{"formula": "trigonal molybdenum vanadium nitride (MoVN)", "sg": "No. 156", "xc": "HSE06 hybrid DFT", "formation energy [eV per atom]": -0.53}
{"formula": "triclinic As8MgSi4Zn3", "sg": "No. 1", "xc": "r2SCAN meta-GGA", "formation energy [eV per atom]": -0.30}
{"formula": "MoTaSe4", "sg": "P-6m2", "xc": "HSE06+D3(BJ)", "formation energy [eV per atom]": -0.83}
{"formula": "rhombohedral intermetallic Ni6InSn5", "sg": "No. 155", "xc": "BEEF-vdW", "formation energy [eV per atom]": -0.19}
{"formula": "orthorhombic Ge4Si2W3", "sg": "No. 21", "xc": "SCAN", "remark": "doubtful: it includes the strain energy of another functional's geometry", "formation energy [eV per atom]": 0.07}
{"formula": "trigonal intermetallic Pt2CuAl2", "sg": "No. 156", "xc": "r2SCAN meta-GGA", "formation energy [eV per atom]": -0.72}
{"formula": "Hf3SiC", "sg": "Pm-3m", "xc": "DFT (PBEsol)", "formation energy [eV per atom]": -0.43}
{"formula": "cubic intermetallic TiCu2Ir", "sg": "No. 225", "xc": "SCAN", "formation energy [eV per atom]": -0.21}
{"formula": "LaCuZnGe2", "sg": "I-4m2", "xc": "SCAN+rVV10", "remark": "doubtful: it includes the strain energy of another functional's geometry", "formation energy [eV per atom]": -0.60}
{"formula": "cubic intermetallic VWTiRu", "sg": "No. 216", "xc": "HSE06 hybrid DFT", "remark": "doubtful: it includes the strain energy of another functional's geometry", "formation energy [eV per atom]": -0.13}
{"formula": "hexagonal C2Sc4SeSn", "sg": "No. 187", "xc": "r2SCAN meta-GGA", "formation energy [eV per atom]": -1.12}
{"formula": "InAl3P2As2", "sg": "Amm2", "xc": "MS0", "formation energy [eV per atom]": -0.59}
{"formula": "ZrTa2C2", "sg": "Immm", "xc": "HSE06 hybrid DFT", "formation energy [eV per atom]": -0.84}
{"formula": "tetragonal intermetallic Nb5VAl2", "sg": "No. 139", "xc": "r²SCAN+rVV10", "formation energy [eV per atom]": -0.16}
{"formula": "SrSc3Zn2", "sg": "P4/mmm", "xc": "revTPSS", "remark": "doubtful: it includes the strain energy of another functional's geometry", "formation energy [eV per atom]": -0.09}
{"formula": "CsMgBeI5", "sg": "P1", "xc": "DFT-LDA", "remark": "doubtful: it includes the strain energy of another functional's geometry", "formation energy [eV per atom]": -1.28}